Calculations on Rb2LiAlAs2 (space group Ibam) with HSE06 hybrid DFT yield a calculated bandgap energy of 2.13 eV.

Calculations on Ti5NbIn2 (space group I4/mmm) with r2SCAN meta-GGA yield a ΔEf of -0.18 eV per atom.